bare copper (111) substrate, band of the symmetric Cu-N stretch of NH bonded to C and two Cu (one mode per cell) at the reacting site after the step aniline → NHPh* + H* (aniline dissociates at a bond to H), 0.9 nm² cell; rev-vdW-DF2 (remark: the product may have lower forms); mean bond distance of the stretching bonds 2.050 angstrom
OH/H2O-terminated GaN(0001) (3:1 ratio, all surface Ga atoms capped), band of the O-H stretch of hydrogen-bonded OH bonded to Ga (one mode per cell), 1.0 nm² cell; DFT (PBEsol) (remark: the slab has an unscreened polarization field); mean bond distance of the stretching bonds 0.986 angstrom
α-cristobalite SiO2(101) at a coverage of 4.9 NH2 nm⁻², band of the Si-N stretch of NH bonded to Hf and Si (mixed with the motion of the slab's own bonds; one mode per cell) at the reacting site after the step N-H* + HfCl4 → N-HfCl3* + HCl, 1.6 nm² cell; DFT (PBEsol) (remark: one of several forms of this termination; the product may have lower forms); mean bond distance of the stretching bonds 1.700 angstrom
(0001) face of beta-Si3N4 carrying 6.0 NH2 sites and 6.0 NH sites per nm², band of the Si-N stretch of NH2 bonded to Si (mixed with the motion of the slab's own bonds; one mode per cell) at the reacting site after the step N-MoF5* + NH3 → N-MoF4(NH2)* + HF (earlier: MoF6 binds at N-H and loses F as HF; one surface proton had also moved), 1.5 nm² cell; r2SCAN+rVV10 (remark: the product may have lower forms); mean bond distance of the stretching bonds 1.725 angstrom; longitudinal interatomic force constant (Cartesian IFC) of the bond 20.6 eV/Å²
hydroxylated MgO(111), with 13.1 bridging OH per nm², band of the Hf-O stretch of O bonded to Hf and three Mg (mixed with the skeletal bend at Mg bonded to six O; bend of OH bonded to three Mg; one mode per cell) at the reacting site after the step O-H* + HfCl4 → O-HfCl3* + HCl, 0.9 nm² cell; DFT (PBEsol) (remark: the product may have lower forms); mean bond distance of the stretching bonds 1.929 angstrom
Mo(110), with half a layer of O in threefold hollows (2×1), band of the symmetric Mo-O stretch of O bonded to three Mo (mixed with the motion of the slab's own bonds; 8 modes per cell), 1.1 nm² cell; r2SCAN+rVV10; mean bond distance of the stretching bonds 2.049 angstrom; longitudinal interatomic force constant (Cartesian IFC) of the bond 8.7 eV/Å²
InP(100)-(2×2), ending in P dimers with one H each, band of the P-H stretch of PH bonded to two In and P (4 modes per cell), 1.4 nm² cell; r2SCAN+rVV10; mean bond distance of the stretching bonds 1.415 angstrom; longitudinal interatomic force constant (Cartesian IFC) of the bond 20.2 eV/Å²
(110) face of zinc-blende ZnS covered with one H2S per outermost zinc atom, with one in three molecules dissociated into SH and H, band of the S-H stretch of SH2 bonded to Zn (the 5th highest in wavenumber of 6 such; one mode per cell), 1.2 nm² cell; DFT (PBEsol); mean bond distance of the stretching bonds 1.402 angstrom
Si(110) covered with hydrogen except at the reacting site, band of the Si-H stretch of SiH bonded to three Si (3 modes per cell) at the reacting site after the step PH3(g) → PH2* + H* (at two bonded surface atoms (bare Si and bare Si)), 1.3 nm² cell; r2SCAN+rVV10 (remark: the product may have lower forms); mean bond distance of the stretching bonds 1.493 angstrom; longitudinal interatomic force constant (Cartesian IFC) of the bond 15.9 eV/Å²
hydroxylated (0001) surface of α-Al2O3 at a bridging OH coverage of 15.3 nm⁻², band of the O-H stretch of OH bonded to two Al (mixed with the O-H stretch of weakly hydrogen-bonded OH bonded to two Al; one mode per cell) at the reacting site after the step O-H* + SiH2Cl2 → O-SiH2Cl* + HCl, 1.4 nm² cell; DFT (PBEsol) (remark: the product may have lower forms); mean bond distance of the stretching bonds 0.973 angstrom
dimerized Ge(100) slab (2×1 reconstruction, one terminal H per dimer atom), band of the C-H stretch of CH3 bonded to N (the lower in wavenumber of 2 such; 2 modes per cell) at the reacting site after the step Ge-H* + SiMe3(NMe2) → Ge-NMe2* + SiHMe3, 1.3 nm² cell; r2SCAN+rVV10 (remark: the product may have lower forms); mean bond distance of the stretching bonds 1.104 angstrom; longitudinal interatomic force constant (Cartesian IFC) of the bond 26.6 eV/Å²
AlN(10-10) with all Al on-top sites singly occupied by NH2 and all N on-top sites by H, band of the antisymmetric Mo-O stretch of O bonded to Mo (mixed with the twist of NH2 bonded to Al and Mo; one mode per cell) at the reacting site after the step N-H* + MoO2Cl2 → N-MoO2Cl* + HCl, 0.9 nm² cell; r2SCAN+rVV10 (remark: the product may have lower forms); mean bond distance of the stretching bonds 1.726 angstrom; longitudinal interatomic force constant (Cartesian IFC) of the bond 40.5 eV/Å²; portion of the band attributable to the stated motion 41 %
bare Ru(0001), band of the antisymmetric N-H stretch of NH2 bonded to two Ru (one mode per cell) at the reacting site after the step NH3 → NH2* + H* (NH3 dissociates at a bond to H), 1.0 nm² cell; r2SCAN+rVV10 (remark: the product may have lower forms); mean bond distance of the stretching bonds 1.017 angstrom; longitudinal interatomic force constant (Cartesian IFC) of the bond 39.7 eV/Å²
hydroxylated m-HfO2(-111) surface (OH coverage: 2.3 nm⁻² terminal, 2.3 nm⁻² bridging), band of the O-H stretch of OH bonded to Hf (one mode per cell) at the reacting site after the step (O)2HfCl2* + H2O → (O)2HfCl(OH)* + HCl (earlier: HfCl4 binds at O-H and loses Cl as HCl, then the grafted group loses Cl as HCl to another O-H), 1.3 nm² cell; rev-vdW-DF2 (remark: the product may have lower forms); mean bond distance of the stretching bonds 0.972 angstrom
clean Si0.25Ge0.75(001)-2×1, band of the antisymmetric Si-H stretch of SiH3 bonded to Si (one mode per cell) at the reacting site after the step Si2H6(g) → Si2H5* + H* (at the two atoms of one dimer (bare Si and bare Si)), 2.5 nm² cell; DFT (PBEsol) (remark: the product may have lower forms); mean bond distance of the stretching bonds 1.500 angstrom